Simulation summary

Formula; Symmetry; Theory; Magnetization M [μ_B/atom]
Pa2AgAl3; P63/mmc; r2SCAN; 0.00
TlPuSn2Cl8; P-1; r2SCAN+U; 0.42